Calculated properties

| crystal | symmetry | system | method | result |
|---|---|---|---|---|
| Y6Zn5Al | Cmmm, #65 | (010) facet, 7.5 Å thick film | PBEsol | N(E) within ~0.2 eV of E_F 0.808 states/eV per atom |
| orthorhombic beryllium silicon nitride | - | In-on-Si substitution, 1 out of 8 | DD-RSH-CAM | theoretical widest band gap in the vicinity of the Fermi level 5.458 eV; theoretical highest occupied to lowest unoccupied eigenvalue gap 1.424 eV; net magnetic moment of the simulation cell (spin only) 1 μB; maximum local spin moment 0.448 μB |
| V11Mo | Immm, #71 | - | HSEsol | N(E) within ~0.4 eV of E_F 1.182 states/eV per atom |
| MgAg4Al2 | R-3m, #166 | (0001) facet, 20.8 Å thick film | r²SCAN+rVV10 | N(E) within ~0.2 eV of E_F 0.259 states/eV per atom |
| TaVO5 | P4/nmm, #129 | Ge-on-vanadium substitution, 1 out of 4 | PBEsol | net magnetic moment of the simulation cell (spin only) 0.929 μB; maximum local spin moment 0.071 μB |
| TaNb3Ru2 | Amm2, #38 | - | PBEsol | transverse wave speed c_T in a polycrystalline solid 2.447 km/s; Θ_D (elastic) 324.7 K |
| SrRu2Ge2 | I4/mmm | (101) surface, 11.9 Å film | r2SCAN | theoretical energy band gap 0.00 eV |
| Zr2VC | P63/mmc, #194 | (11-20) facet, 8.0 Å thick film | PBEsol | N(E) within ~0.2 eV of E_F 0.943 states/eV per atom; maximum local spin moment 0.000 μB |
| CoPdNi4 | P3m1, #156 | (11-20) facet, 3.8 Å thick film | PBEsol | net magnetic moment μ 0.89 μB/atom |
| Mg12In3Bi | P4/mmm, #123 | Pb-on-Mg substitution (site 1 of 5), 1 out of 24 | r2SCAN | N(E) within ~0.4 eV of E_F 0.358 states/eV per atom |
| Y2Se3S | P1, #1 | - | r2SCAN | shear modulus (VRH average) 26.77 GPa; E_VRH 70.79 GPa; enthalpy of mixing ΔH_mix from the C2/m end members YS2 and YSe2 18.96 meV/atom; polycrystalline Poisson's ratio ν (Hill average) 0.322; isotropic aggregate V_P 4.602 km/s; transverse wave speed c_T in a polycrystalline solid 2.358 km/s |
| double perovskite CaHe2ZrF6 | - | (110) facet, 6.0 Å thick film | PBEsol | electron affinity 2.26 eV |